rupture of the Si–O bond in the Si(OH)2-O moiety of the Si(OH)2O(SiH2O) ring (a cluster mimicking strained SiO2) by H3PO4 in aqueous medium, with 3 extra explicit water molecules and 1 M etchant, via an associative route by ωB97M-V/SMD//B3LYP-D4 (remark: this method missed its lab check) → E_el(adduct intermediate) − E_el(separated reactants) -70.6 kJ mol⁻¹
wet-etch step in which aqueous Cl⁻ breaks the Al-O bond of the Al2O3 cluster model Al(OH)2(H2O)-OAl(OH)2(H2O), plus 3 explicit H2O, etchant conc. 1 M, route beginning with attachment of the incoming group to the metal by ωB97M-V/SMD//B3LYP-D4 (remark: this method missed its lab check; includes the metal's uptake of water; the metal may hold too few waters; forms with a further bridge, which can be much lower, were left out) → electronic energy of the pre-cleavage intermediate bearing a new non-water ligand on the metal, referenced to the free reactants -80.8 kJ mol⁻¹, electronic energy of the product complex relative to the isolated reactants -61.1 kJ mol⁻¹